Calculated properties

| Compound | Space group | Method | Bulk modulus [GPa] |
|---|---|---|---|
| AcF3 | P63/mmc | r2SCAN | 110 |
| NiZnP | F-43m, #216 | r2SCAN | 144 |
| BaAc6Sb4Te2Se | I4/mmm, #139 | PBEsol | 53 |
| Hf2In2N | R-3m, #166 | r2SCAN | 118 |